Computed values

HSEsol gives HfTi2S4Se2 [P-3m1, no. 164] (in the unit cell of HfZr2S4Se2) a calculated band gap of 0.98 eV.

r²SCAN predicts that Fe7Pt3PdNi3 [P4mm, no. 99] has a lowest optical phonon at the zone centre (negative if imaginary) of 34.58 cm⁻¹.

r²SCAN gives Hg3AsCl3 [Pm, no. 6] a density of 6.219 g/cm³, a mean distance to the nearest neighbour of 2.548 Å, a lattice constant a of 6.693 Å, a lattice constant b of 4.598 Å, a lattice constant c of 6.979 Å and a β of the conventional cell of 103.3 °.

revPBE0 gives Hg3Zn5S6Te2 [P3m1, no. 156] (+0.5% strain applied along the [0001] axis) a volume of 24.8 Å³ per atom.

rVV10 gives Fe3CoPt2 [C2/m] a net magnetic moment of 1.68 μB per atom.

LDA gives Co2PdGeSi2 [P4/mmm, no. 123] (remark: doubtful: it includes the strain energy of another functional's geometry) a formation energy of -0.32 eV per atom.

PBEsol gives SiGa [I-4m2, no. 119] a density of states within about 0.2 eV of the Fermi level of 0.432 states/eV per atom.

rev-vdW-DF2 predicts that SnTiSe2Te2 [P3m1, no. 156] (at 1.5 gigapascals) has a density of states within about 0.2 eV of the Fermi level of 0.467 states/eV per atom.

PBEsol predicts that SrAuBi [P-6m2, no. 187] has an elastic Debye temperature of 157.4 K.

PBEsol gives IrGe [C2/m, no. 12] (remark: without LO-TO splitting) a highest zone-center phonon frequency of 295 cm⁻¹.

LDA predicts that C12H14N2O2Se4 [P21/c, no. 14] (in the unit cell of C12H14N2O2S4) has a calculated smallest direct gap of 0.950 eV.

r²SCAN+D3(BJ) predicts that In5Ga3Te8 [P3m1, no. 156] has a mean electron effective mass of 0.28 electron masses.

sX-LDA predicts that carbon dioxide [P42/mnm, no. 136] (at 1 gigapascals) has a mean electron effective mass of 0.67 electron masses.

HSE06 predicts that HAlSeO5 [C2/c, no. 15] (in the unit cell of HAlSO5) (remark: doubtful) has a hole mass (harmonic mean over directions) of 2.825 m_e.

PBEsol+SOC gives BaMnWO6 [P312, no. 149] a net magnetic moment of 0.33 μB per atom.

EV93 gives Co6CdCu2Si3 [Cmmm] a density of states within about 0.4 eV of the Fermi level of 0.760 states/eV per atom.

rVV10 predicts that C8H14O4 [P1, no. 1] has a lattice constant a of 5.588 Å, a lattice constant b of 6.155 Å, a lattice constant c of 6.500 Å, a density of 1.375 g/cm³, a mean distance to the nearest neighbour of 1.104 Å and a shortest distance from C to its first shell of neighbours of 1.097 Å.

r²SCAN+rVV10 predicts that CdGe3Zn2O6 [Cmm2, no. 35] has a volume of 14.3 Å³ per atom.

rSCAN gives beryllium nitride [P63/mmc, no. 194] (biaxial ε_∥ = +1.5%, (0001) plane) a hole mass (harmonic mean over directions) of 0.785 m_e, an energy relative to the unstrained cell of 5.258 meV/atom and a mean in-plane stress, positive in tension of 8.445 GPa.

PBE0 predicts that Cu2ZnSiTe4 [P1, no. 1] has an onset of strong absorption (10 per μm) of 2.372 eV, a reflectance at 589 nm of 30.67 %, a refractive index at 589 nm of 3.471, an extinction coefficient at 589 nm of 0.190, a refractive index at 193 nm of 2.359 and an extinction coefficient at 193 nm of 2.154.

MACE-MPA-0 (machine-learned potential) gives RuFe2ZnC [P4/mmm, no. 123] (+2.4% strain applied along the [001] axis) a volume of 11.8 Å³ per atom.

HSE06 predicts that Ca2SeF2 [P-3m1, no. 164] has a bulk modulus of 62 GPa.

PBEsol gives Sn2CuIn2 [C2/m, no. 12] a calculated band gap of 0.00 eV.

CAM-B3LYP gives Cd2HgS2Te [Cm, no. 8] a calculated band gap of 3.46 eV.

r²SCAN+D3(BJ) predicts that Ti8Rh [I4/mmm, no. 139] has a volume of 16.1 Å³ per atom.

PBEsol gives SrCa3Ge4O12 [Pm] a calculated band gap of 1.94 eV.

r²SCAN gives CaZrTeO6 [P312, no. 149] a shear modulus (Hill average) of 50.84 GPa, a Young's modulus (Hill average) of 131.2 GPa, an elastic constant C11 of 241.8 GPa, an elastic constant C12 of 121.3 GPa and an elastic constant C13 of 55.50 GPa.

SevenNet-l3i5 (machine-learned potential) gives Ca2NbIrO6 [Fm-3m, no. 225] a formation energy of -2.17 eV per atom.

r²SCAN gives Ru5Pt2Si2Ge2 [P3m1, no. 156] (at 5 gigapascals) a density of states within about 0.4 eV of the Fermi level of 0.706 states/eV per atom.

N12-SX predicts that CsAlSe3 [Cc, no. 9] has a calculated band gap of 2.88 eV.

r²SCAN predicts that Co3Ga2Al [I4/mmm, no. 139] (I4/mmm ordering, 56% unlike pairs) has a formation energy of -0.32 eV per atom.

LDA predicts that NaFeP [P4/nmm] (at 1.5 GPa) has a density of states within about 0.2 eV of the Fermi level of 0.407 states/eV per atom.